{"formula": "hydroxylated monoclinic ZrO2(-111) facet bearing 4.5 bridging OH groups per square nanometer", "case": "reaction [C4H8O]H* + Hf(NMe2)4 → [C4H8O]Hf(NMe2)3* + HNMe2 (Hf(NMe2)4 = tetrakis(dimethylamido)hafnium) at a full inhibitor layer of butanal (bound by butanal + H* → C4H9O*; 3.0 per nm²), less one molecule per cell,, lateral cell area: 1.33 nm²", "xc": "ωB97M-V//r2SCAN+rVV10", "remark": "not checked against measurements; the separated products may be too high", "reaction energy (from the separated reactants to the separated products) [eV]": -1.29}
{"formula": "reaction Ru(EtCp)2* + O* → Ru(cyclo[C(CH2CH3)CCHCHCH])(EtCp)* + OH* on Ru(10-15)", "xc": "optB88-vdW//rev-vdW-DF2", "remark": "this method puts whole depositions too far uphill", "reaction energy (each species adsorbed separately) [eV]": -1.94}
{"formula": "*CH3O → *HCHO + *H over W(110)", "xc": "r2SCAN+rVV10//rev-vdW-DF2", "remark": "not checked against measurements", "reaction energy (each species adsorbed separately) [eV]": -0.58}
{"formula": "surface reaction Ti(C2H5)F3(ads) + H(ads) → TiF3(ads) + C2H6(ads) on γ-TiAl(110), Al-terminated", "xc": "optB88-vdW//rev-vdW-DF2", "remark": "this method puts whole depositions too far uphill", "reaction energy (each species adsorbed separately) [eV]": 0.47}
{"formula": "the reaction HfCp(NH)* → HfCpN* + H* on Hf/N-terminated HfN(100)", "xc": "rev-vdW-DF2", "remark": "this method puts whole depositions too far uphill; the program warned about an electronic state", "reaction energy (each species adsorbed separately) [eV]": 0.54}
{"formula": "adsorbed TaBr5 + adsorbed H → adsorbed TaBr4 + adsorbed HBr on Al-terminated Al3Ta(110)", "xc": "RPBE//rev-vdW-DF2", "remark": "this method puts whole depositions too far uphill", "reaction energy (each species adsorbed separately) [eV]": 0.09}
{"formula": "Ge(001)-(2×1) with all other surface sites capped by H", "case": "reaction Cl* + H* → HCl(g) (recombinative desorption) at the two atoms of one dimer (Ge-Cl and Si-H), 2.56 nm² slab cell", "xc": "r2SCAN+rVV10", "remark": "not checked against measurements", "reaction energy (to the separated products) [eV]": 2.46, "reaction energy (to the adsorbed products, before desorption) [eV]": 2.32, "desorption energy of the gaseous product [eV]": 0.14}
{"formula": "Br-covered Ir(111) (1.0 Br atoms per nm² on the terrace)", "case": "etch step *Ir + *Br → IrBr(g) (the Ir is an adatom, and takes Br from the terrace), lateral cell area of 1.02 nm²", "xc": "RPBE//r2SCAN+rVV10", "remark": "not checked against measurements; its electronic state is in doubt; the open-shell product is less sure", "reaction energy (to the separated products) [eV]": 3.63}
{"formula": "F-terminated β-Ga2O3(010) (11.6 F/nm²)", "case": "ligand transfer F* + GeCl4 → Cl* + GeFCl3, which hands Cl to a top Ga atom (originally bonded to 3 F and 2 O), lateral cell area of 1.37 nm²", "xc": "RPBE//r2SCAN+rVV10", "remark": "not checked against measurements; the ligand ends on another atom; the surface is metastable, as it has a lower form", "reaction energy (from the separated reactants to the separated products) [eV]": -0.11, "desorption energy of the gaseous product [eV]": -0.73}
{"formula": "SnO2 (amorphous)", "case": "reaction Sn-O + HF → Sn-F + H-O of one molecule with one Sn-O bond, attack on the Sn of an SnO5 unit at one 2.05 Å bond chosen for a low saddle point, leaving O shared by 3 Sn at 106° and 126° to that bond", "xc": "r2SCAN on r2SCAN+rVV10 geometries", "remark": "the same calculation in r2SCAN+rVV10 missed its lab check on reaction energies; a learned potential made the glass; other bonds change too; the search is unsure in glasses with a metal; the molecule falls apart with no barrier; the attacked bond doesn't fully break", "reaction energy (from the free gas and the empty glass, negative if favourable) [eV]": -0.95}
{"formula": "FSG (SiOF) with 7 at.% F (modeled as Si36F8O68)", "case": "reaction Si-O + H2 → Si-H + H-O of one molecule with one Si-O bond, for one 1.63 Å Si–O bond selected for low product energy, attacked Si coordinated by 4 O, leaving O by 2 Si, Si–O–Si angle 123°", "xc": "r2SCAN+rVV10", "remark": "this method missed its lab check on reaction energies; the glass is a bond-switching model", "reaction energy (from the free gas and the empty glass, negative if favourable) [eV]": 0.74}
{"formula": "OH-terminated amorphous Al2O3 (7.2 OH nm⁻²)", "case": "reaction CH3S* + H* → MeSH at a full inhibitor layer of methanethiol (bound by MeSH + OH* → CH3S* + H2O; 4.5 per nm²), lateral cell area: 1.11 nm²", "xc": "optB88-vdW//r2SCAN+rVV10", "remark": "r2SCAN+rVV10 missed its lab check on layers' densities and losses; one patch of a glass that a learned potential made; the slab has a lower form", "reaction energy (to the adsorbed products) [eV]": 0.80, "reaction energy (to the separated products) [eV]": 1.95, "desorption energy of the gaseous product [eV]": 1.15}
{"formula": "amorphous SiO2 with 4.1 OH per nm²", "case": "reaction O-H* + Hf(OiPr)4 → O-Hf(OiPr)3* + iPrOH (Hf(OiPr)4 = tetraisopropoxohafnium) at a full inhibitor layer of acetic acid (bound by AcOH + OH* → C2H3O2* + H2O; 3.4 per nm²), less one molecule per cell,, 1.45 nm² cell", "xc": "r2SCAN+rVV10", "remark": "not checked against measurements; one patch of a glass that a learned potential made; the separated products may be too high; the slab has a lower form", "reaction energy (from the separated reactants to the separated products) [eV]": -0.85}
{"formula": "bare Co(0001)", "case": "reaction WF6 → WF5* + F*, 0.84 nm² cell", "xc": "RPBE//r2SCAN+rVV10", "remark": "not checked against measurements", "reaction energy (from the separated reactants to the adsorbed products, with the surface annealed) [eV]": 1.12}
{"formula": "clean platinum (111) surface", "case": "reaction SiMe2(NMe2)2 → SiMe2(NMe2)* + NMe2* (SiMe2(NMe2)2 = bis(dimethylamino)dimethylsilane), lateral cell area: 1.07 nm²", "xc": "rev-vdW-DF2//r2SCAN+rVV10", "remark": "not checked against measurements; its electronic state is in doubt", "reaction energy (from the separated reactants to the adsorbed products, with the surface annealed) [eV]": -2.06}
{"formula": "*CH3CH → *CH3 + *CH on the Si-terminated (110) facet of Mo3Si", "xc": "rev-vdW-DF2", "remark": "not checked against measurements", "reaction energy (each species adsorbed separately) [eV]": -0.01}
{"formula": "Cl-covered Ta(110) (3.3 Cl atoms per nm² on the terrace)", "case": "etch step *TaCl3 + *Cl → TaCl4(g) (the Ta is an adatom, and takes Cl from the terrace), lateral cell area of 1.23 nm²", "xc": "r2SCAN+rVV10", "remark": "not checked against measurements; its electronic state is in doubt", "reaction energy (to the adsorbed products, before desorption) [eV]": 0.92}
{"formula": "the reaction Al(N(CH3)2)2(acac)* → Al(N(CH3)2)2* + acac* on Al/Ni-terminated NiAl(110)", "case": "acac: acetylacetonate", "xc": "optB88-vdW//rev-vdW-DF2", "remark": "this method puts whole depositions too far uphill", "reaction energy (each species adsorbed separately) [eV]": 0.63}
{"formula": "H/Si(001)-(2×1)", "case": "reaction H* + H* → H2(g) (recombinative desorption) at neighbouring atoms of two dimers in one row (Si-H and Si-H), 2.36 nm² slab cell", "xc": "r2SCAN+rVV10", "remark": "not checked against measurements", "reaction energy (to the separated products) [eV]": 2.31, "reaction energy (to the adsorbed products, before desorption) [eV]": 2.27, "desorption energy of the gaseous product [eV]": 0.04}
{"formula": "Pt(CH3)* fragmentation yielding Pt* and CH3* on PtSi(011) with Si as the terminating layer (crystal axes b < a < c)", "xc": "RPBE//rev-vdW-DF2", "remark": "this method puts whole depositions too far uphill", "reaction energy (each species adsorbed separately) [eV]": -0.22}
{"formula": "Langmuir–Hinshelwood step CH* + O* → C* + OH* on Mo(321)", "xc": "RPBE//rev-vdW-DF2", "remark": "not checked against measurements", "reaction energy (each species adsorbed separately) [eV]": 0.46}
{"formula": "*Al(CH3)3Br + *TiBr3 → *Al(CH3)2Br + *Ti(CH3)Br3 on Al-terminated Al3Ti(110)", "xc": "r2SCAN+rVV10//rev-vdW-DF2", "remark": "this method puts whole depositions too far uphill; may include the slab's own magnetism; the program warned about an electronic state; an adsorbate has partly split", "reaction energy (each species adsorbed separately) [eV]": -0.56}
{"formula": "bond cleavage in CH3C(CH3)NH* yielding CH3C(CH3)N* + H* on ε-TaN(10-11) terminated by N atoms", "xc": "rev-vdW-DF2", "remark": "not checked against measurements", "reaction energy (each species adsorbed separately) [eV]": -0.38}
{"formula": "the reaction CH2CHCHC* → CHCHCHC* + H* on Al/Rh-terminated RhAl(110)", "xc": "r2SCAN+rVV10//rev-vdW-DF2", "remark": "not checked against measurements", "reaction energy (each species adsorbed separately) [eV]": 0.00}
{"formula": "elementary step SiH2CH2CHCH2* + * → SiHCH2CHCH2* + H* on NiSi2(111) with Si termination", "xc": "RPBE//rev-vdW-DF2", "remark": "not checked against measurements", "reaction energy (each species adsorbed separately) [eV]": -0.18}
{"formula": "clean TiN(100) surface", "case": "reaction Ru(tmm)(CO)3 → Ru(tmm)(CO)2* + CO* (Ru(tmm)(CO)3 = tricarbonyl(trimethylenemethane)ruthenium) at a full inhibitor layer of pyridine (bound by pyridine → C5H4N* + ½ H2; 4.5 per nm²), lateral cell area: 1.78 nm²", "xc": "rev-vdW-DF2//r2SCAN+rVV10", "remark": "not checked against measurements", "reaction energy (from the separated reactants to the adsorbed products) [eV]": 1.11}
{"formula": "bare Cu(111)", "case": "reaction Ru(tmm)(CO)3 → Ru(tmm)(CO)2* + CO* (Ru(tmm)(CO)3 = tricarbonyl(trimethylenemethane)ruthenium) at a full inhibitor layer of methanesulfonic acid (bound by MeSO3H → CH3SO3* + ½ H2; 5.4 per nm²), less one molecule per cell,, 1.48 nm² cell", "xc": "optB88-vdW//r2SCAN+rVV10", "remark": "not checked against measurements; the inhibitors move aside, over an unknown barrier; the reference layer relaxed to a lower form", "reaction energy (from the separated reactants to the adsorbed products) [eV]": 0.33}
{"formula": "CH2C(C)CH(ads) → CH2CC(ads) + CH(ads) on Si-terminated t-MoSi2(112)", "xc": "rev-vdW-DF2", "remark": "not checked against measurements; the surface itself rearranges", "reaction energy (each species adsorbed separately) [eV]": 0.56}
{"formula": "OH-terminated amorphous Ta2O5 (4.7 OH nm⁻²)", "case": "reaction O-H* + Hf(NO3)4 → O-Hf(NO3)3* + HNO3, lateral cell area: 1.27 nm²", "xc": "optB88-vdW//r2SCAN+rVV10", "remark": "not checked against measurements; one patch of a glass that a learned potential made; the slab has a lower form", "reaction energy (from the separated reactants to the adsorbed products) [eV]": -1.26, "reaction energy (from the separated reactants to the separated products) [eV]": -1.02, "desorption energy of the gaseous product [eV]": 0.25}
{"formula": "glassy phosphosilicate network of composition Si32P4O74 with 0.125 P atoms per Si", "case": "reaction Si-O + NH3 → Si-NH2 + H-O of one molecule with one Si-O bond, arithmetic mean across 3 typical bonds", "xc": "r2SCAN+rVV10", "remark": "this method missed its lab check on reaction energies; the glass is a bond-switching model; at some sites the attacked bond doesn't fully break", "reaction energy (from the free gas and the empty glass, negative if favourable) [eV]": 0.80}
{"formula": "reaction Ru(acac)2* → Ru(CH3C(O)CC(CH3)O)(acac)* + H* on Ru/Si-terminated CsCl-type RuSi(110)", "case": "acac: acetylacetonate", "xc": "RPBE//rev-vdW-DF2", "remark": "this method puts whole depositions too far uphill", "reaction energy (each species adsorbed separately) [eV]": 0.49}
{"formula": "amorphous Si2N2O substrate exposing 1.7 NH2, 3.4 OH and 3.4 NH sites per square nanometer", "case": "reaction NH2* + aniline → NHPh* + NH3, lateral cell area: 1.18 nm²", "xc": "HSE06-D3(BJ)//r2SCAN+rVV10", "remark": "not checked against measurements; its edge-sharing tetrahedra may be unusually reactive; one patch of a glass that a learned potential made; the slab has a lower form", "reaction energy (from the separated reactants to the adsorbed products) [eV]": -0.69, "reaction energy (from the separated reactants to the separated products) [eV]": -0.28, "desorption energy of the gaseous product [eV]": 0.40}